1. Ru4RhPt in C2/m: r²SCAN mean Bader charge (Ru) 0.16 e, mean Bader charge (Rh) -0.12 e, mean Bader charge (Pt) -0.50 e
2. Cs2TlAlAs2 in Ibam: r²SCAN+rVV10 mean Bader charge (Cs) 0.70 e, mean Bader charge (Tl) 0.23 e, mean Bader charge (Al) 1.90 e, mean Bader charge (As) -1.77 e
3. Ba3TiNb4O15 in Pc: r²SCAN mean Bader charge (Ba) 1.63 e, mean Bader charge (Ti) 2.32 e, mean Bader charge (Nb) 2.87 e, mean Bader charge (O) -1.25 e
4. Ba2F11Mn2Y in No. 145: r²SCAN+U mean Bader charge (Ba) 1.75 e, mean Bader charge (Y) 2.39 e, mean Bader charge (Mn) 1.63 e, mean Bader charge (F) -0.83 e
5. BaCu6Te6S in P2: r²SCAN mean Bader charge (Ba) 1.41 e, mean Bader charge (Cu) 0.26 e, mean Bader charge (Te) -0.36 e, mean Bader charge (S) -0.86 e
6. Sc-W-Rh compound Sc$_{2}$WRh$_{9}$ in #123: r²SCAN mean Bader charge (Sc) 1.60 e, mean Bader charge (W) 1.16 e, mean Bader charge (Rh) -0.48 e
7. C$_{12}$H$_{18}$N$_{2}$O$_{4}$ in #2: r²SCAN+rVV10 mean Bader charge (C) 0.41 e, mean Bader charge (H) 0.12 e, mean Bader charge (O) -1.25 e, mean Bader charge (N) -1.09 e
8. Zr2Ni3CuAl2 in P3m1: r²SCAN mean Bader charge (Zr) 1.62 e, mean Bader charge (Ni) -1.68 e, mean Bader charge (Cu) -1.25 e, mean Bader charge (Al) 1.52 e
9. lithium magnesium alanate (LiMgAl$_{3}$H$_{12}$) in #14: r²SCAN mean Bader charge (Li) 0.90 e, mean Bader charge (Mg) 1.69 e, mean Bader charge (Al) 2.31 e, mean Bader charge (H) -0.79 e
10. cesium lead mercury oxide Cs$_{2}$PbHgO$_{4}$ in #5: r²SCAN mean Bader charge (Cs) 0.85 e, mean Bader charge (Pb) 1.83 e, mean Bader charge (Hg) 0.93 e, mean Bader charge (O) -1.11 e
11. RbYbS$_{2}$O$_{8}$ in #13: r²SCAN mean Bader charge (Rb) 0.92 e, mean Bader charge (Yb) 2.28 e, mean Bader charge (S) 4.08 e, mean Bader charge (O) -1.42 e
12. calcium silver copper fluoride Ca$_{2}$AgCuF$_{8}$ in #2: r²SCAN+U mean Bader charge (Ag) 1.27 e, mean Bader charge (Ca) 1.71 e, mean Bader charge (Cu) 1.42 e, mean Bader charge (F) -0.76 e
13. La-Pt-Ga-Sn compound La$_{2}$Pt$_{3}$GaSn$_{4}$ in #115: r²SCAN mean Bader charge (La) 1.60 e, mean Bader charge (Pt) -1.45 e, mean Bader charge (Ga) -0.19 e, mean Bader charge (Sn) 0.34 e
14. CeS$_{2}$H$_{2}$Cl in #11: r²SCAN mean Bader charge (Ce) 2.01 e, mean Bader charge (H) -0.03 e, mean Bader charge (S) -0.60 e, mean Bader charge (Cl) -0.74 e
15. Ca-Mn-Ir compound Ca$_{2}$MnIr$_{2}$ in #71: r²SCAN mean Bader charge (Ca) 1.35 e, mean Bader charge (Mn) 0.44 e, mean Bader charge (Ir) -1.57 e
16. ScRh2Al in P4/mmm: r²SCAN mean Bader charge (Sc) 1.57 e, mean Bader charge (Rh) -1.63 e, mean Bader charge (Al) 1.69 e
17. La-Rh-Ga compound LaRh$_{2}$Ga in #166: r²SCAN mean Bader charge (La) 1.48 e, mean Bader charge (Rh) -0.86 e, mean Bader charge (Ga) 0.24 e
18. Ca$_{5}$B$_{3}$N$_{6}$ in #229: r²SCAN mean Bader charge (Ca) 1.49 e, mean Bader charge (B) 2.10 e, mean Bader charge (N) -2.29 e
19. Au4SnBi in F-43m: r²SCAN mean Bader charge (Au) -0.27 e, mean Bader charge (Sn) 0.56 e, mean Bader charge (Bi) 0.52 e
20. scandium iron silicide Sc$_{2}$Fe$_{3}$Si in #194: r²SCAN mean Bader charge (Sc) 1.46 e, mean Bader charge (Fe) -0.62 e, mean Bader charge (Si) -1.06 e
21. disilver telluride (Ag$_{2}$Te) in #19: r²SCAN mean Bader charge (Ag) 0.16 e, mean Bader charge (Te) -0.33 e
22. La-Ni-Ga compound La$_{3}$NiGa$_{10}$ in #47: r²SCAN mean Bader charge (La) 1.44 e, mean Bader charge (Ni) -0.56 e, mean Bader charge (Ga) -0.38 e
23. Sc2InAl2 in P4/mbm: r²SCAN mean Bader charge (Sc) 1.32 e, mean Bader charge (In) -0.63 e, mean Bader charge (Al) -1.01 e
24. strontium ruthenium gallium carbide SrRu$_{2}$Ga$_{2}$C in #123: r²SCAN mean Bader charge (Sr) 1.34 e, mean Bader charge (Ru) -0.13 e, mean Bader charge (Ga) -0.06 e, mean Bader charge (C) -0.96 e
25. Mo2Cr3B4 in P21/c: r²SCAN mean Bader charge (Mo) 0.82 e, mean Bader charge (Cr) 0.78 e, mean Bader charge (B) -0.99 e
26. potassium calcium tin bromide K$_{2}$CaSnBr$_{6}$ in #146: r²SCAN+rVV10 mean Bader charge (K) 0.86 e, mean Bader charge (Ca) 1.56 e, mean Bader charge (Sn) 1.23 e, mean Bader charge (Br) -0.75 e
27. Ba$_{2}$CN$_{2}$BrCl in #8: r²SCAN+rVV10 mean Bader charge (Ba) 1.59 e, mean Bader charge (C) 1.68 e, mean Bader charge (N) -1.63 e, mean Bader charge (Br) -0.78 e, mean Bader charge (Cl) -0.82 e
28. barium nickel palladium oxide Ba$_{2}$NiPdO$_{5}$ in #36: r²SCAN+U mean Bader charge (Ba) 1.56 e, mean Bader charge (Ni) 1.28 e, mean Bader charge (Pd) 1.26 e, mean Bader charge (O) -1.13 e
29. zinc tungsten oxide (ZnWO$_{4}$) in #13: r²SCAN mean Bader charge (Zn) 1.46 e, mean Bader charge (W) 3.11 e, mean Bader charge (O) -1.14 e
30. ruthenium zinc phosphide RuZnP in #62: r²SCAN mean Bader charge (Ru) -0.17 e, mean Bader charge (Zn) 0.56 e, mean Bader charge (P) -0.39 e
31. Sn2GeSi in I-42d: r²SCAN mean Bader charge (Sn) 0.32 e, mean Bader charge (Ge) -0.37 e, mean Bader charge (Si) -0.27 e
32. Ti-Ta-Zn compound Ti$_{2}$TaZn in #123: r²SCAN mean Bader charge (Ti) 0.91 e, mean Bader charge (Ta) -0.79 e, mean Bader charge (Zn) -1.02 e